Relaxed structures from a DFT study of P on Si's site next to P on Si's site in Si2N2O (Cmc21)

They can include metastable forms, forms that only their symmetry keeps from distorting, and reference structures, such as a clean host or a free molecule. Many lattices were held, and may come from another functional. Learned potentials proposed many of the starting structures, and made any amorphous part.

A supercell with the defect (64 N, 32 O, 2 P and 62 Si atoms, charge -1, net moment 1 μB), relaxed in HSE06:
160
Lattice="4.4423 8.2515 -9.7118 -4.4423 -8.2515 -9.7118 -13.327 -2.7505 0" pbc="T T T"
N -1.94 -0.687 -18.669
Si -11.746 -3.584 -16.974
Si -10.465 -0.827 -16.992
Si -7.324 -0.817 -16.988
Si -1.573 -0.829 -16.992
O -13.327 -3.899 -16.762
O -8.893 -1.149 -16.747
N -11.4 -2.054 -16.251
N -6.401 -2.07 -16.245
N -2.499 -2.066 -16.236
N -6.912 0.657 -16.214
N -1.965 0.668 -16.233
Si -7.335 -4.672 -14.563
Si -11.778 -1.911 -14.572
Si -6.022 -1.923 -14.566
Si -2.867 -1.919 -14.563
Si -10.452 0.835 -14.571
Si -7.302 0.819 -14.564
Si -1.581 0.83 -14.568
Si -10.488 -4.677 -14.504
O -0.022 1.202 -14.351
O -8.898 -4.342 -14.336
O -4.445 -1.611 -14.331
O -8.878 1.151 -14.329
N -10.807 -6.221 -13.801
N -11.437 -3.407 -13.841
N -6.401 -3.431 -13.81
N -2.494 -3.429 -13.809
N -10.849 -0.66 -13.826
N -6.934 -0.685 -13.798
N -1.943 -0.679 -13.809
N -6.389 2.068 -13.805
N -2.514 2.067 -13.813
Si -7.337 -6.348 -12.135
Si -10.435 -6.226 -12.069
Si -11.707 -3.601 -12.117
Si -6.037 -3.585 -12.135
Si -2.879 -3.575 -12.142
Si -10.489 -0.809 -12.15
Si -7.331 -0.831 -12.133
Si -1.546 -0.83 -12.138
Si -6.022 1.917 -12.135
Si -2.876 1.919 -12.142
Si -1.575 4.669 -12.146
Si 1.573 4.692 -12.148
O -8.879 -6.745 -11.908
O -13.319 -3.883 -11.878
O -4.455 -3.891 -11.9
O -8.908 -1.114 -11.928
O -4.448 1.606 -11.888
O 0 4.362 -11.908
N -10.705 -4.728 -11.52
N -15.288 -7.576 -11.388
N -6.949 -4.835 -11.372
N -6.414 -2.078 -11.376
N -2.494 -2.071 -11.391
N -11.467 -1.996 -11.419
N -10.822 0.718 -11.392
N -6.935 0.673 -11.372
N -1.958 0.679 -11.387
N -6.398 3.42 -11.372
N -2.492 3.428 -11.386
N 1.93 6.202 -11.389
N -11.364 -7.572 -11.296
Si -16.165 -10.193 -9.709
Si -14.882 -7.444 -9.73
P -11.709 -7.435 -9.681
Si -5.978 -7.447 -9.717
Si -7.255 -4.736 -9.687
Si -11.786 -1.874 -9.742
Si -6.022 -1.933 -9.71
Si -2.863 -1.93 -9.722
Si -7.308 0.825 -9.699
Si -1.595 0.822 -9.718
Si -10.462 0.863 -9.717
Si -6.015 3.565 -9.701
Si -2.87 3.575 -9.715
Si -1.584 6.319 -9.722
Si 1.558 6.348 -9.715
O -13.273 -7.202 -9.545
O -4.408 -7.133 -9.479
O -4.441 -1.638 -9.481
O -8.882 1.153 -9.465
O -4.441 3.896 -9.48
O -0.019 6.668 -9.464
O -0.028 1.11 -9.432
O -8.836 -4.601 -9.272
P -9.516 -3.134 -9.304
N -11.459 -8.963 -8.997
N -15.259 -8.936 -8.959
N -6.371 -3.445 -8.956
N -2.437 -3.429 -8.961
N -1.982 -0.674 -8.96
N -10.891 -0.612 -8.95
N -2.499 2.073 -8.956
N -1.953 4.82 -8.957
N 1.939 4.849 -8.957
N -10.934 -6.348 -8.936
N -6.855 -6.213 -8.935
N -11.202 -3.299 -8.939
N -6.927 -0.683 -8.944
N -6.384 2.064 -8.938
N -6.917 4.811 -8.939
Si -10.478 -6.343 -7.354
Si -7.319 -6.34 -7.286
Si -11.691 -3.57 -7.32
Si -6.009 -3.577 -7.279
Si -2.84 -3.565 -7.291
Si -10.48 -0.806 -7.284
Si -7.318 -0.816 -7.273
Si -1.542 -0.816 -7.306
Si -6.009 1.93 -7.256
Si -2.863 1.923 -7.281
Si -1.584 4.674 -7.282
Si 1.564 4.684 -7.285
O -13.284 -3.873 -7.168
O -8.89 -6.644 -7.068
O -4.422 -3.857 -7.058
O -0.01 4.365 -7.053
O -8.898 -1.049 -7.005
O -4.432 1.6 -7.041
N -15.264 -7.562 -6.535
N -10.833 -4.837 -6.544
N -6.914 -4.833 -6.527
N -11.362 -2.067 -6.508
N -6.417 -2.078 -6.519
N -2.449 -2.062 -6.533
N -10.861 0.694 -6.517
N -6.915 0.674 -6.514
N -1.926 0.684 -6.532
N -6.392 3.429 -6.499
N -2.496 3.43 -6.524
Si -10.46 -4.688 -4.878
Si -7.314 -4.677 -4.863
Si -11.746 -1.929 -4.851
Si -2.861 -1.912 -4.869
Si -10.455 0.829 -4.855
Si -1.57 0.839 -4.854
Si -6.023 -1.92 -4.85
Si -7.293 0.831 -4.84
O -8.887 -4.353 -4.632
O -4.441 -1.608 -4.649
O -8.881 1.134 -4.622
O 0.006 1.141 -4.605
N -11.373 -3.442 -4.101
N -6.391 -3.435 -4.103
N -2.488 -3.414 -4.108
N -10.834 -0.679 -4.094
N -6.933 -0.681 -4.072
N -1.949 -0.671 -4.103
N -2.495 2.075 -4.097
Si -11.748 -3.59 -2.431
Si -10.456 -0.83 -2.43
Si -7.306 -0.812 -2.403
Si -1.57 -0.821 -2.433
O -13.325 -3.908 -2.196
O -8.882 -1.128 -2.176
N -11.359 -2.086 -1.672
N -6.393 -2.077 -1.675
N -1.918 0.685 -1.675
